Simulation summary

PBE0-D3(BJ) on r²SCAN+rVV10 geometries gives the reaction Si-Si + HCl → Si-Cl + H-Si of one molecule with one Si-Si bond in hydrogenated silicon-rich silicon nitride (SRN, a-SiN:H, H atomic fraction 13%) represented by Si52N56H16 (single 2.43 Å Si–Si bond, a low-TS choice, attacked Si linked to 3 N and 1 Si, leaving Si linked to 1 H, 2 N and 1 Si at angles of 106°, 110° and 117° to the bond) (remark: barely checked against measurements; the glass is a bond-switching model; probably about 0.2 eV too low, to judge by coupled cluster on molecules; the highest of 2 saddles; the attacked bond doesn't fully break; a higher saddle may lie on the way) a transition-state energy relative to the gas-phase molecule and pristine glass of 0.78 eV and a barrier to reaction from the molecule's energetically most favourable state beside the bond of 1.28 eV.
rev-vdW-DF2 on r²SCAN+rVV10 geometries gives the reaction Si-O + CH3OH → Si-OCH3 + H-O of one molecule with one Si-O bond in Si32P4O74 supercell representing PSG with Si/P = 8 (lowest value found among bonds of this type) (remark: barely checked against measurements; the glass is a bond-switching model; probably about 0.2 eV too low, to judge by coupled cluster on molecules) a transition-state energy relative to the gas-phase molecule and pristine glass of 0.26 eV.
r²SCAN on r²SCAN+rVV10 geometries gives the reaction Si-O + NH3 → Si-NH2 + H-O of one molecule with one Si-O bond in amorphous La2Si2O7 network (one site chosen for a low-lying TS, bond length 1.63 Å, attacked Si neighbors: 4 O, leaving O neighbors: 1 Si + 2 La, angles to the bond: 100°, 130°) (remark: barely checked against measurements; a learned potential made the glass; other bonds change too; probably about 0.2 eV too low, to judge by coupled cluster on molecules; the search is unsure in glasses with a metal; the highest of 3 saddles; includes a lasting rearrangement of the glass) a transition-state energy relative to the gas-phase molecule and pristine glass of 0.74 eV.
PBE0-D3(BJ) on r²SCAN+rVV10 geometries gives the reaction Hf-N + H2 → Hf-H + H-N of one molecule with one Hf-N bond in amorphous Hf2Si2O5N2 network (one site selected for low TS energy, d(Hf–N) = 2.01 Å, attacked Hf with 3 O and 2 N neighbors, leaving N with 4 Hf, ∠Hf–N–Hf = 96°, 103°, 151° from the attacked bond) (remark: barely checked against measurements; a learned potential made the glass; probably about 0.2 eV too low, to judge by coupled cluster on molecules; the search is unsure in glasses with a metal; the attacked bond doesn't fully break) a transition-state energy relative to the gas-phase molecule and pristine glass of 0.44 eV and a barrier to reaction from the molecule's energetically most favourable state beside the bond of 0.42 eV.
r²SCAN+rVV10 predicts that the reaction O-H* + Si2Cl6 → O-Si(SiCl3)Cl2* + HCl (first ligand exchange; SiCl3 = trichlorosilyl) on non-crystalline InGaZnO4 with 6.9 surface OH per nm² (1.16 nm² surface cell) (remark: this method missed its lab check on barriers; a barrierless path may exist; a higher saddle may lie on the way; a lower path may exist; one patch of a glass that a learned potential made) has an apparent barrier referenced to separated reactants of -0.54 eV and a backward barrier from the adsorbed products of 0.76 eV.
r²SCAN on r²SCAN+rVV10 geometries gives the reaction As-As + H2 → As-H + H-As of one molecule with one As-As bond in amorphous As2Se3 network (at one 2.54 Å bond picked for a low product, with the attacked As bonded to 2 Se and 1 As, and the leaving As to 2 Se and 1 As at angles of 84° and 114° to the bond) (remark: barely checked against measurements; a learned potential made the glass; probably about 0.2 eV too low, to judge by coupled cluster on molecules; a higher saddle may lie on the way) a transition-state energy relative to the gas-phase molecule and pristine glass of 1.89 eV and a barrier to reaction from the molecule's energetically most favourable state beside the bond of 1.73 eV.
r²SCAN on r²SCAN+rVV10 geometries gives the reaction Y-O + NH3 → Y-NH2 + H-O of one molecule with one Y-O bond in amorphous Y2O3 network (for one 2.33 Å Y–O bond giving a low product, where the attacked Y has 7 O nearest neighbours and the leaving O has 4 Y at 103°, 132° and 139° to the bond) (remark: barely checked against measurements; a learned potential made the glass; other bonds change too; probably about 0.2 eV too low, to judge by coupled cluster on molecules; the search is unsure in glasses with a metal; includes a lasting rearrangement of the glass) a transition-state energy relative to the gas-phase molecule and pristine glass of 0.78 eV.
PBE0-D3(BJ) on r²SCAN+rVV10 geometries predicts that the reaction Si-O + HBr → Si-Br + H-O of one molecule with one Si-O bond in Si30C10O55H30 supercell representing OSG (SiCOH) with 1 terminal methyl per 3 Si (attack at the Si of one SiO3C1 unit, 1.63 Å bond taken as typical, leaving O shared by 2 Si with a bridging angle of 144°) (remark: barely checked against measurements; the glass is a bond-switching model; probably about 0.2 eV too low, to judge by coupled cluster on molecules; the attacked bond doesn't fully break; a higher saddle may lie on the way) has a transition-state energy relative to the gas-phase molecule and pristine glass of 1.51 eV and a barrier to reaction from the molecule's energetically most favourable state beside the bond of 1.49 eV.
HSE06-D3(BJ)//r²SCAN+rVV10 with a ωB97M-V cluster correction gives the etch step (*O)2(*SiCl)SiCl + Cl(g) → (*O)(*SiCl)SiCl2 + *O• (Cl• breaking the Si-O back bond, from the Si side; O inserted in two of its back bonds) on Si(100)-(2×1), with one Cl on each dimer atom (1.18 nm² cell) (remark: r2SCAN+rVV10 missed its lab check on barriers; a lower path may exist; any barrier to the etchant's arrival is left out; its electronic state is in doubt; other bonds change too; semilocal DFT tends to lower or remove radicals' barriers; the saddle covers only a later part of the step; without the halogen atom's spin-orbit coupling) an energy of the TS referenced to the separated reactants of -0.49 eV.
r²SCAN on r²SCAN+rVV10 geometries predicts that the reaction Si-H + H2S → Si-SH + H2 of one molecule with one Si-H bond in amorphous SiC:H with a hydrogen content of 42 at.% (simulation cell Si40C44H60) (one representative 1.49 Å bond, attacked Si coordinated by 2 H and 2 C, leaving H by 1 Si) (remark: barely checked against measurements; the glass is a bond-switching model; probably about 0.2 eV too low, to judge by coupled cluster on molecules) has a transition-state energy relative to the gas-phase molecule and pristine glass of 2.76 eV and a barrier to reaction from the molecule's energetically most favourable state beside the bond of 2.10 eV.
r²SCAN on r²SCAN+rVV10 geometries predicts that the reaction S-S + NH3 → S-NH2 + H-S of one molecule with one S-S bond in amorphous GeS2 network (at one 2.06 Å bond picked as typical, with the attacked S bonded to 2 S, and the leaving S to 1 S and 1 Ge at an angle of 96° to the bond) (remark: barely checked against measurements; a learned potential made the glass; probably about 0.2 eV too low, to judge by coupled cluster on molecules) has a transition-state energy relative to the gas-phase molecule and pristine glass of 1.54 eV and a barrier to reaction from the molecule's energetically most favourable state beside the bond of 1.76 eV.
HSE06-D3(BJ)//r²SCAN+rVV10 with a ωB97M-V cluster correction gives the etch step (*O)3SiCl + HCl(g) + H2O(g) → (*O)2SiCl2 + *OH + H2O(g) (HCl breaking the Si-O back bond, with H2O as the proton's relay) on low-cristobalite SiO2(101) carrying 4.9 single silanol (≡Si–OH) sites per nm² (1.63 nm² surface cell) (remark: r2SCAN+rVV10 missed its lab check on barriers; a higher saddle may lie on the way; a lower path may exist) a ΔE‡ measured from the separated reactants of 1.01 eV and a backward barrier from the surface-bound products of 0.41 eV.
rev-vdW-DF2 on r²SCAN+rVV10 geometries gives the reaction Si-N + H2 → Si-H + H-N of one molecule with one Si-N bond in amorphous Si4O5N2 network (one 1.8 Å bond picked for low TS energy and forming Si–N–Si angles of 88° and 129°, with 3 N and 1 O on the attacked Si and 3 Si on the leaving N) (remark: barely checked against measurements; a learned potential made the glass; probably about 0.2 eV too low, to judge by coupled cluster on molecules) a transition-state energy relative to the gas-phase molecule and pristine glass of 1.53 eV and a barrier to reaction from the molecule's energetically most favourable state beside the bond of 1.66 eV.
PBE0-D3(BJ) on r²SCAN+rVV10 geometries predicts that the reaction Si-O + CH3OH → Si-OCH3 + H-O of one molecule with one Si-O bond in amorphous HfSiO4 network (single site chosen for a low-energy product: bond length 1.59 Å, Si under attack bound to 4 O, departing O bound to 1 Si and 1 Hf with a bond angle of 103°) (remark: barely checked against measurements; a learned potential made the glass; probably about 0.2 eV too low, to judge by coupled cluster on molecules; the search is unsure in glasses with a metal; leaves out any barrier to the bond's final parting) has a transition-state energy relative to the gas-phase molecule and pristine glass of 0.82 eV.
r²SCAN+rVV10 predicts that the reaction Si-O + NH3 → Si-NH2 + H-O of one molecule with one Si-O bond in amorphous CaMgSi2O6 network (at one 1.62 Å bond picked for a low transition state, with the attacked Si bonded to 4 O, and the leaving O to 1 Si, 2 Mg and 1 Ca at angles of 77°, 96° and 147° to the bond) (remark: barely checked against measurements; a learned potential made the glass; other bonds change too; probably about 0.2 eV too low, to judge by coupled cluster on molecules; the search is unsure in glasses with a metal; the highest of 3 saddles; the attacked bond doesn't fully break) has a transition-state energy relative to the gas-phase molecule and pristine glass of 1.06 eV.
PBE0-D3(BJ) on r²SCAN+rVV10 geometries predicts that the reaction Se-Se + H2S → Se-SH + H-Se of one molecule with one Se-Se bond in amorphous GeSe2 network (at one 2.34 Å bond picked for a low transition state and for a low product, with the attacked Se bonded to 1 Se and 1 Ge, and the leaving Se to 1 Se and 1 Ge at an angle of 101° to the bond) (remark: barely checked against measurements; a learned potential made the glass; other bonds change too; probably about 0.2 eV too low, to judge by coupled cluster on molecules; a higher saddle may lie on the way; counted from a lower form of the glass) has a transition-state energy relative to the gas-phase molecule and pristine glass of 0.73 eV.